Computed values

Task: estimate the r2SCAN result for a Zn atom (bonded to 4 O; 3.60 Å from the defect) at an O vacancy holding one H (charge +1; as H on metal; the missing O was bonded to 1 Ga and 3 Zn; nearest metals Ga at 1.7 Å, Zn at 2.0 Å, Zn at 2.3 Å, Zn at 2.6 Å and Ga at 3.8 Å) in low-density amorphous InGaZnO₄ (4.75 g/cm³) (remark: not checked against measurements; a learned potential made the glass; without the cell's charged background, about 0.2 eV higher per unit of positive charge; with the core hole its sign may differ).
Answer: initial-state Zn 1s binding-energy shift (relative to its element's mean in the defect-free film) -0.30 eV and initial-state Zn 1s binding-energy shift (relative to the same atom without the defect) 0.23 eV